With r²SCAN, we obtain for NdNi₄Si in Cmmm a bulk modulus of 159 GPa.
Calculations on the (01-12) surface of K2BaO2 in P-3m1 with r²SCAN+rVV10 yield a semilocal ionisation energy of 2.73 eV and a semilocal electron affinity of -0.03 eV.
With r²SCAN+rVV10, we obtain for the (331) surface of Pt9Si2As6 in Fm-3m a surface energy of 1.22 J/m².
With r²SCAN, we obtain for a neutral missing platinum atom (v(Pt)) in Co₅Pt₄ in I4/mmm a change of the net moment by a vacancy of -0.03 μB.